Simulation summary

formula  symmetry  case  theory  remark  result
TiWO5  Amm2  +2.4% biaxial strain in the (010) plane  PBEsol+U  doubtful  density of states within about 0.2 eV of the Fermi level 0.092 states/eV per atom
C1 N4 Nb3 Zr2  Immm, #71  -  PBE  -  density of states within about 0.2 eV of the Fermi level 0.420 states/eV per atom
Hg1 Pb1 Te2  R-3m, #166  under 3 GPa  WC  -  density of states within about 0.2 eV of the Fermi level 0.345 states/eV per atom; mean Fermi velocity 7.167 10⁵ m/s
La1 Y1  P-6m2, #187  -  LDA  -  density of states within about 0.2 eV of the Fermi level 1.706 states/eV per atom; mean Fermi velocity 2.943 10⁵ m/s
Sn2GeAl5  P3m1  -  PBEsol  -  density of states within about 0.2 eV of the Fermi level 0.464 states/eV per atom
Nd1 S1  Fm-3m, #225  [001] axis strained by +2.4%, remaining dimensions unchanged  PBEsol  -  density of states within about 0.2 eV of the Fermi level 1.757 states/eV per atom; mean Fermi velocity 1.469 10⁵ m/s; spin polarisation near the Fermi level 85.97 %; largest spin moment on one atom 3.727 μB
Nb1 S1 Se3 W1  P3m1, #156  -  GFN1-xTB (tight binding)  -  density of states within about 0.2 eV of the Fermi level 0.798 states/eV per atom
La1 Ni2 Rh2 Sm1  Imm2, #44  cell parameters taken from SmLaRh$_{2}$Pt$_{2}$  PBEsol  -  density of states within about 0.2 eV of the Fermi level 2.271 states/eV per atom; spin polarisation near the Fermi level 73.11 %; largest spin moment on one atom 5.409 μB
Mo1 Re1 Se4  -  two-dimensional crystal, under an in-plane biaxial strain of -0.5%  LDA  -  density of states within about 0.2 eV of the Fermi level 0.398 states/eV per atom; energy relative to the unstrained cell 0.746 meV/atom; mean in-plane stress, positive in tension -0.654 N/m
Be1 Mg1  P-6m2, #187  under 8 GPa  PBE  -  density of states within about 0.2 eV of the Fermi level 0.217 states/eV per atom
ordered TiTa$_{0.5}$Nb$_{0.5}$N$_{2}$  P2/m, #10  under 8 GPa  vdW-DF-cx  -  density of states within about 0.2 eV of the Fermi level 0.407 states/eV per atom
ordered Sb$_{0.5}$PAs$_{0.5}$Ga  Imm2, #44  -  PBEsol  -  density of states within about 0.2 eV of the Fermi level 0.166 states/eV per atom
Ga5Te3S2  I4/mmm  at 4 GPa  PBE+D3(BJ)  -  density of states within about 0.2 eV of the Fermi level 0.333 states/eV per atom
Al3 Cu2 Rh1  P4mm, #99  under 1.5 GPa  PBEsol  -  density of states within about 0.2 eV of the Fermi level 0.366 states/eV per atom
ZrWMo2N4  P2/m  at 4.5 GPa  r2SCAN  -  density of states within about 0.2 eV of the Fermi level 0.441 states/eV per atom
RhCo2  P-3m1  -  PBEsol  -  density of states within about 0.2 eV of the Fermi level 1.291 states/eV per atom; mean Fermi velocity 3.062 10⁵ m/s; spin polarisation near the Fermi level -38.05 %; largest spin moment on one atom 1.814 μB
rock-salt HgS  Fm-3m  -  WC  -  density of states within about 0.2 eV of the Fermi level 0.468 states/eV per atom; mean Fermi velocity 5.517 10⁵ m/s
TaAs  P63/mmc  -  PBEsol  -  density of states within about 0.2 eV of the Fermi level 0.296 states/eV per atom; mean Fermi velocity 3.753 10⁵ m/s; shear modulus (Hill average) 111.3 GPa; Young's modulus (Hill average) 278.9 GPa; energy relative to the I41md structure 79.22 meV/atom
Nb1 Ni2 Sc1  Pm, #6  +3% axial strain in the [001] direction  r2SCAN  -  density of states within about 0.2 eV of the Fermi level 0.657 states/eV per atom; mean Fermi velocity 2.231 10⁵ m/s
Co1 S2 Sb1 Te2  P-6m2, #187  -  PBE  -  density of states within about 0.2 eV of the Fermi level 0.564 states/eV per atom
Ta3NbC4  Pmmm  +1.5% uniaxial strain along [001], other dimensions held  PBE  doubtful: the k-mesh, or the interpolation on it, may be too coarse  density of states within about 0.2 eV of the Fermi level 0.322 states/eV per atom
Mo2 N1  R-3m, #166  -  PBE+D3(BJ)  -  density of states within about 0.2 eV of the Fermi level 0.572 states/eV per atom; mean Fermi velocity 4.058 10⁵ m/s
CuGaSSe  -  sheet  PBE+D4  -  density of states within about 0.2 eV of the Fermi level 0.610 states/eV per atom
L12 PdCu3  Pm-3m  +2% biaxial strain in the (111) plane  LDA (VWN)  -  density of states within about 0.2 eV of the Fermi level 0.363 states/eV per atom; mean Fermi velocity 6.524 10⁵ m/s
Mo2 P4 Re1 Ta1  Pmm2, #25  +2% (001) biaxial strain, out-of-plane dimension fixed  PBE  -  density of states within about 0.2 eV of the Fermi level 0.427 states/eV per atom; energy relative to the unstrained cell 19.23 meV/atom; mean in-plane stress, positive in tension 10.03 GPa
cubic Laves phase ZrMo$_{2}$  -  +1.6% axial strain in the [110] direction  LDA  -  density of states within about 0.2 eV of the Fermi level 0.567 states/eV per atom
Bi1 La1 O6 Ru2  R32, #155  -  r2SCAN  -  density of states within about 0.2 eV of the Fermi level 0.430 states/eV per atom; spin polarisation near the Fermi level -99.35 %; largest spin moment on one atom 0.769 μB
Ag1 Cu1 Ni1 Sn1  Pmm2, #25  -1.5% axial strain in the [001] direction  PBE  -  density of states within about 0.2 eV of the Fermi level 0.440 states/eV per atom; energy relative to the unstrained cell 0.917 meV/atom; uniaxial stress, positive in tension -1.170 GPa
CoCuGa3  P3m1  -  PBE  -  density of states within about 0.2 eV of the Fermi level 0.300 states/eV per atom; Drude plasma energy (mean over directions) 4.547 eV; Drude plasma energy (in the basal plane) 4.987 eV; Drude plasma energy (along c) 3.504 eV; resistivity times mean free path, ρλ (mean over directions) 15.88 10⁻¹⁶ Ω m²; resistivity times mean free path, ρλ (in the basal plane) 13.31 10⁻¹⁶ Ω m²
C2 N3 V3 Zr2  I4mm, #107  -  r2SCAN  -  density of states within about 0.2 eV of the Fermi level 0.666 states/eV per atom
Al2 Ba3 Hf3  P-4m2, #115  under 1.5 GPa  PBEsol  -  density of states within about 0.2 eV of the Fermi level 1.223 states/eV per atom
Sc1 Ta1 V1 Zr1  Pmm2, #25  +1.5% (001) biaxial strain  PW91  -  density of states within about 0.2 eV of the Fermi level 1.129 states/eV per atom; mean Fermi velocity 3.064 10⁵ m/s